{"formula": "Fe3Co4Ge", "sg": "Im-3m", "xc": "r²SCAN", "modulus of rigidity [GPa]": 110, "E [GPa]": 279}
{"formula": "Bi2 P1 Pd3", "sg": "No. 36", "xc": "r²SCAN", "modulus of rigidity [GPa]": 28, "E [GPa]": 77}
{"formula": "Mo2 Nb2 W3", "sg": "No. 166", "xc": "r²SCAN", "modulus of rigidity [GPa]": 116, "E [GPa]": 303}
{"formula": "Bi2 Ni1 O6", "sg": "No. 136", "xc": "r2SCAN+rVV10", "modulus of rigidity [GPa]": 66, "E [GPa]": 174}
{"formula": "Al1 Co6 Mn5", "sg": "No. 65", "xc": "r²SCAN", "modulus of rigidity [GPa]": 126, "E [GPa]": 313}
{"formula": "Fe8Al", "sg": "R-3", "xc": "r²SCAN", "modulus of rigidity [GPa]": 79, "E [GPa]": 203}
{"formula": "MnZnBi", "sg": "P21/m", "xc": "r²SCAN", "modulus of rigidity [GPa]": 27, "E [GPa]": 70}
{"formula": "Ba1 F6 Mg2", "sg": "No. 123", "xc": "r²SCAN", "modulus of rigidity [GPa]": 29, "E [GPa]": 77}
{"formula": "Ti6AuGa", "sg": "Pm-3", "xc": "r2SCAN+rVV10", "modulus of rigidity [GPa]": 76, "E [GPa]": 193}
{"formula": "Cd2 Rh1 Y1", "sg": "No. 63", "xc": "r²SCAN", "modulus of rigidity [GPa]": 27, "E [GPa]": 73}
{"formula": "Ga1 S4 Sc6", "sg": "No. 63", "xc": "r2SCAN+rVV10", "modulus of rigidity [GPa]": 52, "E [GPa]": 133}
{"formula": "Cu20 Sb11 Sr3", "sg": "No. 216", "xc": "r²SCAN", "modulus of rigidity [GPa]": 30, "E [GPa]": 78}
{"formula": "Ge1 O3 Sr1", "sg": "No. 14", "xc": "r2SCAN+rVV10", "modulus of rigidity [GPa]": 35, "E [GPa]": 90}
{"formula": "Al4 C5 Hf2", "sg": "No. 166", "xc": "r²SCAN", "modulus of rigidity [GPa]": 143, "E [GPa]": 346}
{"formula": "C3 Ta2 V2", "sg": "No. 166", "xc": "r²SCAN", "modulus of rigidity [GPa]": 139, "E [GPa]": 356}
{"formula": "Cu1 Mg2 Sc1", "sg": "No. 139", "xc": "r²SCAN", "modulus of rigidity [GPa]": 32, "E [GPa]": 80}
{"formula": "Ga2 La2 Pd3", "sg": "No. 63", "xc": "r²SCAN", "modulus of rigidity [GPa]": 16, "E [GPa]": 45}
{"formula": "C1 F1 O3 Rb3", "sg": "No. 167", "xc": "r²SCAN", "modulus of rigidity [GPa]": 12, "E [GPa]": 31}
{"formula": "Li2 Nb3 O10 Sr2", "sg": "No. 139", "xc": "r²SCAN", "modulus of rigidity [GPa]": 75, "E [GPa]": 187}
{"formula": "S2 Sc4 Tl1", "sg": "No. 63", "xc": "r2SCAN+rVV10", "modulus of rigidity [GPa]": 48, "E [GPa]": 123}
{"formula": "ScMo2Al4", "sg": "I4/mmm", "xc": "r²SCAN", "modulus of rigidity [GPa]": 95, "E [GPa]": 233}
{"formula": "Li3BiBr6", "sg": "C2/m", "xc": "r2SCAN+rVV10", "modulus of rigidity [GPa]": 13, "E [GPa]": 31}
{"formula": "Nb1 Ta2 Te6", "sg": "No. 12", "xc": "r2SCAN+D4", "modulus of rigidity [GPa]": 24, "E [GPa]": 59}
{"formula": "monoclinic GeAs", "xc": "r2SCAN+D4", "modulus of rigidity [GPa]": 24, "E [GPa]": 57}